DFT results

| Formula | System | Theory | Remark | Smallest bonded S–F distance [Å] | Length of the longest sulfur–fluorine bond [Å] | z − z(top heavy atom of the adsorbate-free surface) [Å] |
|---|---|---|---|---|---|---|
| TiN(111), with a full layer of O in the places of the next N, and H on one O in three | S atom (in F4S, which has no bond to the surface; bonded to 4 F) of reacted SF6 (split into F4S (with no bond to the surface) and 2 × F (on Ti)), coverage 1.08 per nm² | r²SCAN+rVV10 | an idealized termination; other products may be lower | 1.56 | 1.76 | 2.5 |